First-principles data

Calculations on tetragonal V5Zr4 (#139) with PET-OMat-S (machine-learned potential) yield a volume of 17.7 Å³ per atom.

With PET-OMat-S (machine-learned potential), we obtain for monoclinic Si6Sn5 (#15) a volume of 22.4 Å³ per atom.